DFT results

tetragonal Al2 Co3 Ir1 Mn2 (#115) | r2SCAN (remark: metallic, and in good metals electrons carry most of the heat) | B/G ratio: 1.71 | speed of longitudinal sound waves: 6.25 km/s | shear wave velocity: 3.58 km/s | average sound velocity: 3.98 km/s | Debye temperature (Θ_D): 517 K | minimum lattice thermal conductivity: 1.4 W m⁻¹ K⁻¹